α-cristobalite SiO2(101) with 4.9 single silanols per nm², reaction O-InCl2* + Sb(SiMe3)3 → O-InCl(Sb(SiMe3)2)* + SiMe3Cl (ligand swap with a co-reactant; following O-H* + InCl3 → O-InCl2* + HCl; the grafted In is bonded to one O and one OH of the surface), 1.63 nm² cell; r2SCAN+rVV10; length of the new In-Sb bond in the product: 2.72 Å